crystal, symmetry, system, method, remark, result
P6/mmm YGa2(10-11) on Amm2 KNbO3(010), -, -, r²SCAN+rVV10, this method failed a lab check: work of separation, work of separation 1.50 J m-2
cubic HoN (100) with a cubic Ar (100) overlayer, -, -, r²SCAN+rVV10 with HSE06 band edges, 4f levels left out, valence band offset of Ar with respect to HoN -7.68 eV; conduction band offset of Ar with respect to HoN 1.91 eV
Zr3P(130) slab, Cmcm, -, r2SCAN, -, work function 3.81 eV
"In0.375Ga0.625As0.8125Sb0.1875/Al0.625Ga0.375As0.4375Sb0.5625 heterojunction, (001) orientation, at the in-plane lattice constant of InP", -, -, HSE06 + spin-orbit coupling, -, conduction band offset of Al0.625Ga0.375As0.4375Sb0.5625 with respect to In0.375Ga0.625As0.8125Sb0.1875 0.976 eV; valence band offset of In0.375Ga0.625As0.8125Sb0.1875 with respect to Al0.625Ga0.375As0.4375Sb0.5625 0.00569 eV; calculated E_g(In0.375Ga0.625As0.8125Sb0.1875) 0.505 eV; calculated E_g(Al0.625Ga0.375As0.4375Sb0.5625) 1.49 eV
bilayer SnS2, -, -, r²SCAN+rVV10, this method failed a lab check: work of separation, work of separation 0.243 J m-2
"tetragonal HfO2 (100)/orthorhombic GeAsSe (001) stack, coincidence cell 2", -, -, r²SCAN+rVV10, -, work of separation 0.433 J m-2; shortest film–substrate distance 3.00 Å; interface dipole potential step ΔV 0.276 eV
Hf3N2, Immm, partner: GaN(10-10), r²SCAN+rVV10, -, interfacial adhesion work with GaN(10−10) computed using r2SCAN+rVV10 3.60 J m-2; W_ad/W_coh with GaN(10−10) (r²SCAN+rVV10) 0.74; γ_int with GaN(10−10) (r2SCAN+rVV10) 0.90 J m-2
cubic MgSc2S4 (100) with a cubic MgIn2S4 (100) overlayer, -, -, r²SCAN+rVV10 with HSE06 band edges, -, valence band offset of MgIn2S4 with respect to MgSc2S4 -0.0880 eV; conduction band offset of MgIn2S4 with respect to MgSc2S4 0.0307 eV